## BaPtGa (space group P213)
AM05 results
D(E) averaged from about 0.4 eV below to about 0.4 eV above EF: 0.603 states/eV per atom

## monoclinic SnPbSTe (space group Cm, #8), (010) slab, 4.3 Å film
PBEsol results
valence band maximum below the vacuum level: 4.72 eV

## rhombohedral YBr₃ (space group R-3, #148), nanosheet, 1 layer
HSE06+D3(BJ) results
electron effective mass: 1.18 m_0

## MgRb₂HF₃, (100)-cut slab, about 10 Å thick ({100} on the underlying tetragonal axes), with Cs for the outermost Rb
HSEsol results
valence band maximum below the vacuum level: 4.91 eV

## pyrochlore V₂Y₂O₇, Mg on the vanadium site, 1 in 8
r2SCAN results
D(E) averaged from about 0.4 eV below to about 0.4 eV above EF: 0.189 states/eV per atom
spin polarization near the Fermi level: 99.79 %
total magnetic moment per cell: 5 μ_B
largest atomic spin magnetic moment: 0.835 μ_B

## orthorhombic Ir₃Y₂LaMg₃ (space group Amm2, #38), (010) slab, 6.3 Å film
mBEEF results
D(E) averaged from about 0.2 eV below to about 0.2 eV above EF: 0.534 states/eV per atom

## rhombohedral VNb₂Ta₄C₇ (space group R3m, #160), Si on the C site (site 6 of 7), 14.3% Si
rev-vdW-DF2 results
D(E) averaged from about 0.4 eV below to about 0.4 eV above EF: 0.463 states/eV per atom

## tetragonal K₂CsOCl (space group P4/mbm, #127)
PBEsol results
bulk modulus: 19 GPa

## Ta2MoGa (space group P4/mmm)
rMS-RPBEl results
D(E) averaged from about 0.2 eV below to about 0.2 eV above EF: 0.606 states/eV per atom
average electron speed at the Fermi level: 3.819 10⁵ m/s

## tetragonal GaZnSc₂ (space group P4/mmm, #123), Pb on the Ga site, 1 in 8
LDA results
remark: doubtful: it includes the strain energy of another functional's geometry
substitution energy: 0.58 eV

## AuMgSr₂, (110)-cut slab, about 8 Å thick (on the ordered crystal's own axes), with Cu for the outermost Au
v2-sregTM results
remark: doubtful
D(E) averaged from about 0.2 eV below to about 0.2 eV above EF: 0.916 states/eV per atom

## La2Pt3PdSn2 (space group P3m1), (11-20) surface, 9.2 Å film
AM05 results
D(E) averaged from about 0.2 eV below to about 0.2 eV above EF: 0.609 states/eV per atom

## tetragonal NiMoTiHf (space group P4mm, #99), (110) slab, 11.2 Å film
rev-vdW-DF2 results
D(E) averaged from about 0.2 eV below to about 0.2 eV above EF: 1.152 states/eV per atom

## tetragonal MoNb (space group P4/nmm, #129), (100) slab, 4.5 Å film
PBEsol results
surface energy γ: 2.76 J/m2

## Rb2CoO3 (space group Cmce), (110) surface, 7.8 Å film
r2SCAN results
remark: not the ground state; doubtful: the cells may be in different spin or electronic states, so their differences needn't come from the stated change
valence band maximum below the vacuum level: 3.50 eV

## wolframite-type ScNbO4 (space group P2/c), (110) surface, 11.0 Å film
PBEsol results
electron affinity (EA): 3.60 eV

## damiaoite (In₂Pt), Ta on the In site, 1 in 16
PBEsol results
substitution energy: 0.91 eV

## trigonal PtPdSb₂ (space group P-3m1, #164), (10-10) slab, 10.7 Å film
LDA results
remark: doubtful: it includes the strain energy of another functional's geometry
surface energy γ: 0.88 J/m2

## tetragonal V₂Sc₂Ge₂N (space group I4/mmm, #139)
r2SCAN results
remark: doubtful: the cell's symmetry or starting geometry may have kept it from a lower structure
D(E) averaged from about 0.4 eV below to about 0.4 eV above EF: 0.778 states/eV per atom

## trigonal Al₆Cu₃Ru (space group P3m1, #156), In on the Al site (site 1 of 6), 1 in 18
r2SCAN results
D(E) averaged from about 0.4 eV below to about 0.4 eV above EF: 0.205 states/eV per atom

## HgCd₂Te₃, (010)-cut slab, about 14 Å thick ({110} on the underlying cubic axes)
LDA results
valence band maximum below the vacuum level: 5.21 eV

## SiTeI (space group C2/m)
PET-MAD-S 1.6+D3(BJ) (machine-learned potential) results
G_VRH: 10.53 GPa
Young's modulus (Voigt–Reuss–Hill average): 25.92 GPa
isotropic Poisson ratio (VRH): 0.231

## monoclinic Sc₂Sr₂O₅ (space group C2/m, #12)
PBE0 results
computed largest energy gap near the Fermi level: 5.959 eV
computed occupied-unoccupied gap: 5.959 eV

## monoclinic Ti₂Mg₂SrO₇ (space group Cm, #8)
r2SCAN results
ΔHf: -3.20 eV/atom

## monoclinic MnCaF₆ (space group C2/m, #12), (100) slab, 7.8 Å film
PBEsol results
remark: doubtful: the result may have an error that comes from the set-up or the analysis
largest atomic spin magnetic moment: 2.406 μ_B

## ScZr4In5 (space group P4/mmm)
LDA results
D(E) averaged from about 0.2 eV below to about 0.2 eV above EF: 0.783 states/eV per atom

## tetragonal Ga₃CuIr₄ (space group I4/mmm, #139), (100) slab, 6.4 Å film
HISS results
D(E) averaged from about 0.2 eV below to about 0.2 eV above EF: 0.310 states/eV per atom

## A15 Mo₃Ge, Li on the Mo site, 1 in 24
WC results
remark: doubtful: it includes the strain energy of another functional's geometry
substitution energy: 0.68 eV

## MnPbTeO6 (space group P312), (11-20) surface, 5.1 Å film
r²SCAN+rVV10 results
remark: not the ground state; doubtful: it includes the strain energy of another functional's geometry
surface energy γ: 1.25 J/m2

## tetragonal Cu₆Pt (space group I4/mmm, #139)
HSE06 results
D(E) averaged from about 0.2 eV below to about 0.2 eV above EF: 0.236 states/eV per atom

## monoclinic GaIr₄Y₄ (space group C2/m, #12), neutral Ga-on-Ir antisite defect (9-fold site), 27-atom cell, from the pure elements
r2SCAN results
formation enthalpy: 0.28 eV

## triclinic ordered Ga₀.₅Al₀.₅As (space group P1, #1), neutral Al vacancy (site 2 of 3), 24-atom cell, from the pure elements
r2SCAN results
remark: doubtful
formation enthalpy: 4.16 eV